Calculated properties

amorphous SiO2 with 4.1 OH per nm², HfCl4 adsorbed on a full inhibitor layer of octylphosphonic acid (bound by OctPO3H2 + OH* → PC8H18O3* + H2O; 4.1 per nm²), 1.45 nm² cell, gas at 10 Pa / transition-state theory on optB88-vdW//r2SCAN+rVV10 (remark: not checked against measurements; one patch of a glass that a learned potential made; the slab has a lower form; with estimated vibrations) / log10 of the equilibrium fractional coverage by the intact molecule at 250 °C, ignoring reactions: -7.3